DFT results

cesium gallium actinium iodide Cs<sub>2</sub>GaAcI<sub>6</sub> [C2/m, monoclinic] by r2SCAN+rVV10 -> Cs-site V<sub>zz</sub> -2.99 ×10²¹ V/m², cesium electric field gradient (EFG) asymmetry parameter 0.43, unsigned quadrupole coupling constant (QCC) of Cs 0.248 MHz, highest zero-field quadrupole resonance frequency of the Cs nuclei 0.052 MHz, Ga-site V<sub>zz</sub> 0.60 ×10²¹ V/m², gallium electric field gradient (EFG) asymmetry parameter 0.59